Simulation summary

compound	space group	system	method	remark	result
α-NbO2	I41/a	+1.2% shear strain between [001] and [110]	PBEsol	-	strain energy per atom 0.462 meV/atom; shear stress component 1.012 GPa
ordered Na0.5Li0.5TaS2	P-3m1	-	rVV10	-	effective mass of electrons 0.55 m₀
Ta5Nb2	I4/mmm	-	MACE-MPA-0 (machine-learned potential)	-	G_VRH 20.58 GPa; VRH Young's modulus 59.56 GPa; elastic stiffness c11 233.6 GPa; elastic stiffness c12 163.0 GPa; elastic stiffness c13 165.3 GPa; elastic stiffness c33 241.0 GPa
Al8Cu4Rh3Co	Imm2	biaxial ε_∥ = +1.5%, (001) plane	PBEsol	-	volume per atom 13 A^3/atom
RuIrMnTi	P4/nmm	-	HSE06	doubtful: it includes the strain energy of another functional's geometry	relative energy vs. F-43m ordering -22.85 meV/atom
CaP2O4	I4/mmm	-	HSE06	-	calculated bandgap energy 2.0 eV
Bi3Se3O2	I4/mmm	at 2 GPa	r2SCAN+D3(BJ)	-	calculated minimum direct band gap 0.592 eV
Ni4PtMn3	I4/mmm	-	r2SCAN	doubtful: it includes the strain energy of another functional's geometry	E_f -0.2 eV/atom